| Crystal | System | Method | Energy relative to the unstrained cell [meV/atom] | Uniaxial stress, positive in tension [GPa] |
|---|---|---|---|---|
| cubic AlF3 | uniaxially strained by +3% along [001], zero transverse strain | PET-OMat-S (machine-learned potential) | 9.048 | 7.711 |